InAlY2N4 (R3m, #160), point defect Al_In^{×}, 32-site supercell, all Δμ = 0 relative to the elemental phases by PBEsol (remark: doubtful) -> formation energy -2.07 eV